First-principles data

crystal & space group & functional & remark & ratio of the best direction's lattice thermal conductivity to the worst's at 300 K by the Boltzmann equation in r2SCAN+U & lattice thermal conductivity in r2SCAN+U at 300 K in the worst direction [W/(m K)] & mean lattice thermal conductivity at 300 K by the Boltzmann equation in r2SCAN+U [W/(m K)] \\
\hline
Cu$_{3}$Mo$_{2}$O$_{10}$H$_{2}$ & P$\bar{1}$ & Boltzmann equation in r²SCAN+U & without scattering by spins & 1.62 & 1.71 & 2.26 \\